Computed values

1. monoclinic Na2CeO3 (sodium cerium oxide) (C2/c, no. 15): r2SCAN formation energy per atom -2.67 eV per atom
2. tetragonal BaAuZn2Ge (barium gold zinc germanide) (I4mm, no. 107): r2SCAN density ρ 8.11 g/cm3, signed distance to the hull of all other phases (positive above) 5 meV atom⁻¹, cohesion energy 2.96 eV per atom, density of states at the Fermi level 0.33 per eV per atom